Au5In8Sb2 (Cm, monoclinic) / hybrid DFT (HSE06) / near-Fermi-level density of states (DOS, window half-width ≈ 0.4 eV): 0.284 states/eV per atom
CaPtPb2O6 (Cmmm) / vdW-DF2 / near-Fermi-level density of states (DOS, window half-width ≈ 0.4 eV): 0.305 states/eV per atom
BaCa3Pd (Pm-3m, cubic), neutral Pd vacancy, 40 atoms per supercell / r2SCAN+SOC / near-Fermi-level density of states (DOS, window half-width ≈ 0.4 eV): 0.881 states/eV per atom
GaB3N2P2 (Cm, monoclinic), neutral antisite B on the Ga sublattice (3-fold site), 32 atoms per supercell / r2SCAN+rVV10 / near-Fermi-level density of states (DOS, window half-width ≈ 0.4 eV): 0.114 states/eV per atom
Ca2IrRhGe4 (Amm2, orthorhombic), Zn substitutional on Ge (next to 1 Ge, 2 Ir and 1 Rh), on 1 of 16 sublattice sites / r2SCAN+SOC / near-Fermi-level density of states (DOS, window half-width ≈ 0.4 eV): 0.386 states/eV per atom
CPb3 (Pmmn) / rSCAN / near-Fermi-level density of states (DOS, window half-width ≈ 0.4 eV): 0.424 states/eV per atom
SrMg2PtIn (I4mm, tetragonal) / hybrid DFT (HSE06) / near-Fermi-level density of states (DOS, window half-width ≈ 0.4 eV): 0.456 states/eV per atom
HfZrSe2Te2 (P-3m1, trigonal), neutral antisite Te on the Se sublattice (next to 3 Hf), 48 atoms per supercell / MVS / near-Fermi-level density of states (DOS, window half-width ≈ 0.4 eV): 0.102 states/eV per atom
YCuMnGe2 (I-4m2, tetragonal) / HSE12s / near-Fermi-level density of states (DOS, window half-width ≈ 0.4 eV): 0.281 states/eV per atom / degree of spin polarisation around EF: -38.98 % / maximum spin magnetic moment on a single atom: 4.206 Bohr magnetons
NaCl-type RuH, Ti substitutional on Ru, on 1 of 16 sublattice sites / HSE12 / near-Fermi-level density of states (DOS, window half-width ≈ 0.4 eV): 0.385 states/eV per atom
Au2Sn2Sb (Cmc21, orthorhombic), Cd substitutional on Sn (next to 3 Au and 1 Sb), on 1 of 12 sublattice sites / DFT (PBEsol) / near-Fermi-level density of states (DOS, window half-width ≈ 0.4 eV): 0.380 states/eV per atom
Ru2Ni3Al2Si3 (Amm2, orthorhombic) / LDA (VWN) / near-Fermi-level density of states (DOS, window half-width ≈ 0.4 eV): 0.314 states/eV per atom
CaIr2RhAl4 (R-3m, rhombohedral), Ru substitutional on Ir, Ru doping level: 12.5% / DFT (r2SCAN) / near-Fermi-level density of states (DOS, window half-width ≈ 0.4 eV): 0.215 states/eV per atom
ZrRu2Si2 (I4/mmm, tetragonal) / MN12-L / near-Fermi-level density of states (DOS, window half-width ≈ 0.4 eV): 0.370 states/eV per atom
TiRu2NiAl2 (P4mm, tetragonal), Hf substitutional on Ti, on 1 of 4 sublattice sites / DFT (PBEsol) / near-Fermi-level density of states (DOS, window half-width ≈ 0.4 eV): 0.427 states/eV per atom
La3Au8In3 (C2/m, monoclinic), neutral antisite In on the La sublattice (18-fold site), 28 atoms per supercell / r2SCAN+SOC / near-Fermi-level density of states (DOS, window half-width ≈ 0.4 eV): 0.457 states/eV per atom
Sc5Si3 (P63/mcm), In substituting for Si, 1 in 12 / r2SCAN+rVV10+SOC / near-Fermi-level density of states (DOS, window half-width ≈ 0.4 eV): 0.627 states/eV per atom
FeAl2 (Fd-3m, cubic), neutral Fe vacancy, 24 atoms per supercell / HSE12s / near-Fermi-level density of states (DOS, window half-width ≈ 0.4 eV): 0.360 states/eV per atom / degree of spin polarisation around EF: -7.27 % / net spin magnetization integrated over the cell: 14.81 Bohr magnetons / maximum spin magnetic moment on a single atom: 3.016 Bohr magnetons
Au3Ag2In (P-6m2), neutral In vacancy, 24-atom cell / DFT (PBEsol) (remark: doubtful) / near-Fermi-level density of states (DOS, window half-width ≈ 0.4 eV): 0.341 states/eV per atom
D022 NbPd3, Hf substitutional on Nb, on 1 of 9 sublattice sites / DFT (PBEsol) / near-Fermi-level density of states (DOS, window half-width ≈ 0.4 eV): 0.474 states/eV per atom
Pd5Au2Al (I4/mmm, tetragonal), neutral Pd vacancy (next to 4 Al and 8 Pd), 32 atoms per supercell / GAM / near-Fermi-level density of states (DOS, window half-width ≈ 0.4 eV): 0.671 states/eV per atom
YAuGa6 (P4/mmm, tetragonal), Pd substitutional on Au, on 1 of 4 sublattice sites / DFT (PBEsol) / near-Fermi-level density of states (DOS, window half-width ≈ 0.4 eV): 0.278 states/eV per atom
RuIrPd (P3m1, trigonal), neutral Pd vacancy (site 1 of 2), 54 atoms per supercell / DFT (PBEsol) / near-Fermi-level density of states (DOS, window half-width ≈ 0.4 eV): 1.044 states/eV per atom
Ca2Rh3As (R-3m), neutral As-on-Rh antisite, 24-atom cell / DFT (PBEsol) / near-Fermi-level density of states (DOS, window half-width ≈ 0.4 eV): 0.505 states/eV per atom
Ca3PtNi8 (R-3m, rhombohedral) / DFT (r2SCAN) / near-Fermi-level density of states (DOS, window half-width ≈ 0.4 eV): 0.818 states/eV per atom / degree of spin polarisation around EF: -49.56 % / maximum spin magnetic moment on a single atom: 0.514 Bohr magnetons
A15 Nb3Ga (Pm-3n, cubic) / DFT (PBEsol) / near-Fermi-level density of states (DOS, window half-width ≈ 0.4 eV): 1.270 states/eV per atom
La2Pd4AuSb3 (C222, orthorhombic), Bi substitutional on Sb (4-fold site), on 1 of 9 sublattice sites / HISS / near-Fermi-level density of states (DOS, window half-width ≈ 0.4 eV): 0.289 states/eV per atom
rock-salt ScN (Fm-3m), Mo substituting for Sc, 1 in 16 / DFT (PBEsol) / near-Fermi-level density of states (DOS, window half-width ≈ 0.4 eV): 0.194 states/eV per atom
6R-TaS2, Ge substitutional on Ta (site 2 of 2), on 1 of 8 sublattice sites / TM / near-Fermi-level density of states (DOS, window half-width ≈ 0.4 eV): 0.414 states/eV per atom
Co2GaGe (Fm-3m), neutral Ge-on-Co antisite, 32-atom cell / DFT (r2SCAN) / near-Fermi-level density of states (DOS, window half-width ≈ 0.4 eV): 0.313 states/eV per atom / degree of spin polarisation around EF: 2.79 % / net spin magnetization integrated over the cell: 11.68 Bohr magnetons / maximum spin magnetic moment on a single atom: 0.909 Bohr magnetons
Ti4TaN4 (I4/m, tetragonal), neutral Ta vacancy, 36 atoms per supercell / DFT (LDA) / near-Fermi-level density of states (DOS, window half-width ≈ 0.4 eV): 0.406 states/eV per atom
Ta2Se (P4/nmm, tetragonal), Ge substitutional on Ta (13-fold site), Ge doping level: 25% / optB88-vdW / near-Fermi-level density of states (DOS, window half-width ≈ 0.4 eV): 0.532 states/eV per atom